the reaction HCHO* → CH2* + O* on Ru(0001) precovered with 2.5 acac per nm², 1.59 nm² cell, acac: acetylacetonate by r²SCAN+rVV10//rev-vdW-DF2 (remark: the same calculation in rev-vdW-DF2 missed its lab check on clean surfaces' barriers; the barrier may be too high, as the path starts above the reactants' lowest state; any barrier to entering the layer is left out) => energy of the transition state relative to the gas-phase reactant -0.54 eV